First-principles data

Crystal; Symmetry; Case; Method; ²⁷Al CQ [MHz]; ηQ; Voronoi spin population of the atom [electrons]; Local s-channel spin population (PAW-sphere projection) [electrons]; Site-projected net spin of p character (PAW sphere) [electrons]; Integrated d spin density inside the atomic PAW sphere [electrons]
wurtzite AlN; P63mc; Ir on Al's site, charge -1, spin 3/2, about C3v symmetry, nucleus: Al with 4 N at 1.84 to 1.91 Å, 3.01 Å from the atom with the most spin, mean of 3 alike; DFT-HSE06; -4.61; 0.76; 0.013; 0.001; 0.002; 0.003